Simulation summary

Rh3 W1 (P63/mmc) / M06-SX / electronic DOS in a window of about ±0.4 eV centered on the Fermi energy: 0.439 states/eV per atom
S1 Zr2 (P63/mmc), V(Zr)^{0}, simulation box of 24 atoms / r2SCAN / electronic DOS in a window of about ±0.4 eV centered on the Fermi energy: 0.587 states/eV per atom
C3 Hf1 Ru9 Zr2 (P-3m1) / MS1 / electronic DOS in a window of about ±0.4 eV centered on the Fermi energy: 0.302 states/eV per atom
Ni1 S6 Ta2, V(Ta)^{0} in a sheet, simulation box of 27 atoms / r2SCAN / electronic DOS in a window of about ±0.4 eV centered on the Fermi energy: 0.179 states/eV per atom
C3 Mo2 Ti2 (R-3m), V(Ti)^{0}, simulation box of 28 atoms / r2SCAN+D3(BJ)-ATM / electronic DOS in a window of about ±0.4 eV centered on the Fermi energy: 0.319 states/eV per atom
B2 Nb3 (P4/mbm), In(Nb) (6-fold site), 1 out of 18 / PBEsol / electronic DOS in a window of about ±0.4 eV centered on the Fermi energy: 0.360 states/eV per atom
α-TiCr2, Na(Ti), 1 out of 8 / HSE06 / electronic DOS in a window of about ±0.4 eV centered on the Fermi energy: 0.643 states/eV per atom
Y6AuSe5 (C2/m) / PBEsol / electronic DOS in a window of about ±0.4 eV centered on the Fermi energy: 0.405 states/eV per atom / G_VRH: 42.16 GPa / Hill-averaged Young's modulus: 107.7 GPa / Hill-averaged Poisson ratio: 0.277 / longitudinal sound velocity v_l (polycrystalline): 4.535 km s⁻¹ / polycrystalline transverse sound velocity: 2.518 km s⁻¹